Simulation summary

formula; case; method; remark; result
low-cristobalite SiO2(101) with 4.9 single silanol groups per square nanometre; "reaction O-ZrCl3* + H2O + H2O → O-ZrCl2(OH)* + HCl + H2O (co-reactant's ligand exchange; following O-H* + ZrCl4 → O-ZrCl3* + HCl; the grafted Zr is bonded to one O and one OH of the surface), 1.63 nm² cell"; transition-state theory on r2SCAN+rVV10; "this method missed its lab check on barriers; the products lie above the transition state"; "log10 of the rate constant of crossing the barrier in s⁻¹ (from the adsorbed state, 100 °C) -2.3; log10 of the rate constant of crossing the barrier in s⁻¹ (from the adsorbed state, 200 °C) 1.1; log10 of the rate constant of crossing the barrier in s⁻¹ (from the adsorbed state, 300 °C) 3.4; log10 of the rate constant of crossing the barrier in s⁻¹ (from the adsorbed state, 400 °C) 5.0"
Si(001)-(2×1):H surface, apart from the reacting sites; reaction GeH4(g) → GeH3* + H* (dissociative adsorption) at the two atoms of one dimer (bare Ge and bare Ge), 2.36 nm² cell; transition-state theory on ωB97M-V//r2SCAN+rVV10 with a CCSD(T) cluster correction; r2SCAN+rVV10 missed its lab check on barriers; log10 of the rate constant of crossing the barrier in s⁻¹ (from the adsorbed state, 800 °C) 9.0